{"compound": "a-GaZnO (Ga:Zn = 2:1)", "system": "O atom (bonded to 3 Ga at 1.86 to 1.89 Å), sample 5, generated by quenching, no defect introduced", "method": "HSE06 on r2SCAN geometries", "remark": "such values missed their lab check; a learned potential made the glass", "¹⁷O quadrupolar coupling constant C_Q [MHz]": 5.69}
{"compound": "reaction Ti(N(CH3)2)2Cl2* + H* → Ti(N(CH3)2)Cl2* + HN(CH3)2* on Si/Ti-terminated C54-TiSi2(131) (axes a < b < c)", "method": "optB88-vdW//rev-vdW-DF2", "remark": "the same calculation in rev-vdW-DF2 missed its lab check", "activation energy relative to the separately adsorbed reactants [eV]": 1.26}